Simulation summary

At the r2SCAN with HSE06 band edges level, a Fe(Sc) center in KScO2 (R-3m) shows a unpaired electrons (charge +2) of 3, a unpaired electrons (charge +1) of 4, a unpaired electrons (charge 0) of 5, a unpaired electrons (charge -1) of 4 and a unpaired electrons (charge -2) of 3.